DFT results

crystal  symmetry  system  method  remark  result
W(110)-(2×1) with 0.5 ML of O in threefold hollow sites  -  O atom (in ClMoO2; bonded to Mo, and to W of the surface) of reacted MoO2Cl2 (split into ClMoO2 (on W) and Cl (on W)), coverage 0.88 per nm²  PBEsol ΔSCF on r²SCAN+rVV10 geometries  its lab check passed, but had no case like this; other products may be lower  O 1s BE (vs. E<sub>F</sub>, one-point calibration to experiment) 530.62 eV
Au (gold)  Fm-3m  hafnium substitutional  RPBE on r²SCAN geometries  not checked against measurements  solution energy of Hf relative to bulk Hf -1.55 eV
rutile tin(IV) oxide  P4<sub>2</sub>/mnm  rhenium-for-tin substitution, net spin 0 μB at charge +3 and 1 μB at charge +2  DD-r²SCAN  such values missed their lab check  luminescence band width at 0 K for capture of an electron by the defect with charge +3 0.51 eV
amorphous Ga-Zn oxide (Ga:Zn = 2:1)  -  Ga atom (neighbours O at 1.83, 1.85, 1.96 and 1.99 Å; nearest metal Zn at 2.68 Å; 2.74 Å from the defect) at an O vacancy (charge +2; the missing O was bonded to 3 Ga; nearest metals Ga at 2.7 Å, Ga at 2.7 Å, Ga at 3.3 Å, Zn at 3.3 Å and Ga at 3.3 Å)  LAK ΔSCF on r²SCAN geometries  not checked against measurements; a learned potential made the glass; without the cell's charged background, about 0.2 eV higher per unit of positive charge  Ga 2p chemical shift in binding energy, referenced to the average of all Ga sites in the defect-free film 0.51 eV